r2SCAN+D4 gives orthorhombic lanthanum gallate (space group Pnma) a softest optical mode frequency at q = 0 (negative if unstable) of 64.35 cm⁻¹, a mean clamped-ion dielectric constant of 4.627 and a long-wavelength index of refraction (isotropic average) of 2.151. LDA predicts that SnBi4Se7 (space group P-3m1) has a softest optical mode frequency at q = 0 (negative if unstable) of 21.30 cm⁻¹. PBEsol gives ordered In0.75Al0.25N (space group Pm) a softest optical mode frequency at q = 0 (negative if unstable) of 86.17 cm⁻¹. r²SCAN predicts that ordered AlP0.8Sb0.2 (space group Imm2) has a softest optical mode frequency at q = 0 (negative if unstable) of 76.30 cm⁻¹.